DFT results

When gaseous GaEt (name: ethylgallium) is calculated with binary-encounter-Bethe (BEB) theory on Hartree-Fock orbitals with an ωB97M-V threshold (remark: not checked against measurements), the Maxwell-averaged electron ionisation rate coefficient ⟨σv⟩ at T_e = 2 eV is 7.4e-16 m³/s, the Maxwell-averaged electron ionisation rate coefficient ⟨σv⟩ at T_e = 3 eV is 3.9e-15 m³/s, the Maxwell-averaged electron ionisation rate coefficient ⟨σv⟩ at T_e = 5 eV is 1.8e-14 m³/s and the Maxwell-averaged electron ionisation rate coefficient ⟨σv⟩ at T_e = 10 eV is 7.7e-14 m³/s.
We ran r²SCAN ΔSCF on r²SCAN+rVV10 geometries on a Mo atom (in CHCl3MoO2; bonded to 2 O and 3 Cl, and to O of the surface) of the adsorbed product of the step O-MoCl4* + HCOOH → O-MoCl3(O2CH)* + HCl (earlier: MoCl5 binds at O-H and loses Cl as HCl) on α-cristobalite SiO2(101) slab with single (Q3) silanols at a coverage of 4.9 nm⁻² (coverage = 0.61/nm2) (remark: its lab check passed, but had no case like this; its calibration, in a metal, may not carry over; the product may have lower forms; less sure, as electrons probably drifted into a level that the hole pulls down; about the mean of a spin-split line; functionals disagree widely; less sure for a transition metal in a compound) and found that its Mo 3d5/2 binding energy (referenced to the vacuum level of the adsorbate-free surface, calibrated to one measured line) is 238.70 eV.
We ran rev-vdW-DF2 on the reaction Ni(Me-amd)* + O* → Ni* + CH3NC(CH3)(O)NCH3* on Ni(111) (Me-amd: N,N'-dimethylacetamidinate) (remark: this method missed its lab check) and found that its E_a relative to separately adsorbed reactants is 1.98 eV.
We ran BEEF-vdW on rescaled rev-vdW-DF2 geometries on one B dopant at a first-layer Mo lattice site of the Mo(100) slab (remark: the same calculation in rev-vdW-DF2 missed its lab check on pure metals; run without spin, though it may be magnetic) and found that its E_subst for B replacing Mo, with μ(B) = E(BH3, gas) − (3/2)E(H2, gas) and μ(Mo) = E(solid Mo) per atom is -1.37 eV and its E_seg (vs. equivalent site 4.6 Å deep, negative when this site is preferred) is -2.82 eV.
When gaseous ReO2(NMe2)⁺ (doublet, cation of: (dimethylamido)dioxorhenium) is calculated with ωB97X-D3(BJ), the centre-to-ligand Re–O distance is 1.672 Å, the interatomic distance d(Re-N) is 1.852 Å, the angle N-Re-O is 117 ° and the O–Re–O valence angle is 119 °.
We ran transition-state theory on rev-vdW-DF2//r²SCAN+rVV10 on the reaction O-H* + MoO2Cl2 → O-MoO2Cl* + HCl at a full inhibitor layer of aniline (bound by aniline + OH* → C6H6N* + H2O; 4.5 per nm²), less one molecule per cell, on amorphous Al2O3 with 7.2×10¹⁴ OH/cm² (surface cell area 1.11 nm², p = 10 Pa) (remark: not checked against measurements; a structure isn't fully relaxed; from a constrained structure, not a true saddle; one patch of a glass that a learned potential made; the slab has a lower form; with estimated vibrations) and found that its log10 of the net turnover frequency in s⁻¹ at 250 °C, neglecting competing reactions is -2.5, its log10 of the net turnover frequency in s⁻¹ at 400 °C, neglecting competing reactions is -2.2 and its log10 of the net turnover frequency in s⁻¹ at 550 °C, neglecting competing reactions is -2.0.
We ran rev-vdW-DF2 on the reaction Mo(N(CH3)2)N* → Mo(N(CH3)2)* + N* on Mo/N-terminated β-Mo2N(001) (remark: this method puts whole depositions too far uphill) and found that its Δ_rE for separately adsorbed species is 0.46 eV.
When wurtzite AlN co-doped with Mg (25% of cation sites) and Sn (25% of cation sites) (fully relaxed, single Al24Mg12Sn12N48 SQS) is calculated with PBEsol (remark: the same calculation in r2SCAN+rVV10 missed its lab check), the ε_∞,⊥ is 5.56 and the extraordinary component of the high-frequency dielectric tensor, E ∥ c is 5.88.
We ran HSE06 on H_i in the interfacial region of GeO2 on Ge(001) (4.2 Å on the Ge side of interface 1, coordinated by 2 Ge at charge +1 and by 1 Ge at charge -1) (remark: one site in one model; its rebonding leaves an atom further out short of a bond) and found that its net magnetic moment (spin only) in charge state -1 is 0.00 Bohr magnetons, its distance from the H atom to its nearest bonded neighbor, Ge, in the -1 charge state is 1.616 Å and its intrinsic atomic orbital (IAO) partial charge of H in charge state -1 is -0.15 e.
We ran RPBE on a B interstitial defect (B_i) in trimolybdenum silicide (Pm-3n) (remark: not checked against measurements) and found that its E_f − E_f,min for B sites, Mo-rich limit bounded by zero native defect formation energy is 3.24 eV, its E_f − E_f,min for B sites, Si-rich limit bounded by zero native defect formation energy is 1.55 eV and its ΔE_f relative to the most stable B site (midpoint chemical potentials) is 1.94 eV.
When Sc-substituted wurtzite GaN (16.7% cation-site substitution) (film orientation (0001), 0% biaxial strain, single quasi-random Ga40Sc8N48 supercell, mono-domain) is calculated with LDA (remark: not checked against measurements), the elastic stiffness coefficient c11 (Voigt notation) is 319 GPa, the elastic stiffness coefficient c12 (Voigt notation) is 144 GPa, the elastic stiffness coefficient c13 (Voigt notation) is 120 GPa, the elastic stiffness coefficient c33 (Voigt notation) is 312 GPa and the elastic stiffness coefficient c44 (Voigt notation) is 83 GPa.
When the reaction acetone → C3H5O* + H* (by C-H scission) on W(110) (clean surface) (supercell area of 1.13 nm²) is calculated with optB88-vdW//r²SCAN+rVV10 (remark: not checked against measurements), the reaction energy from the separated reactants to the adsorbed products, with the surface annealed is -2.27 eV.